cubic InP (F-43m), carbon interstitial defect (C_i) by r2SCAN, against HSE06's band edges => EC − ED 0.36 eV, acceptor ionisation energy (EA − EV) 0.99 eV, deepest defect transition level, from the nearer of the VBM and CBM 0.63 eV